crystal	space group	method	result
K2ZnGeTe4	I-42m	the study of doping limits (r²SCAN, against HSE06's band edges)	E_CBM − E_pin for n-type doping 0.11 eV
Ga4SnSb2Te	I-42m	the study of doping limits (r²SCAN, against HSE06's band edges)	E_CBM − E_pin for n-type doping 0.35 eV; lowest Fermi level attainable by p-type doping, referenced to the VBM 0.10 eV
Al17O21N3	P1	the study of doping limits (r²SCAN, against HSE06's band edges)	E_CBM − E_pin for n-type doping 1.50 eV; lowest Fermi level attainable by p-type doping, referenced to the VBM 3.18 eV
CdIn4P4Se	R3m	the study of doping limits (r²SCAN, against HSE06's band edges)	E_CBM − E_pin for n-type doping -0.201 eV; lowest Fermi level attainable by p-type doping, referenced to the VBM 0.48 eV
AgZn3GaS5	P1	the study of doping limits (r²SCAN, against HSE06's band edges)	E_CBM − E_pin for n-type doping 0.928 eV; lowest Fermi level attainable by p-type doping, referenced to the VBM 0.71 eV
In4SnSe8	R3m	the study of doping limits (r²SCAN+rVV10, against HSE06's band edges)	E_CBM − E_pin for n-type doping -0.77 eV; lowest Fermi level attainable by p-type doping, referenced to the VBM 0.68 eV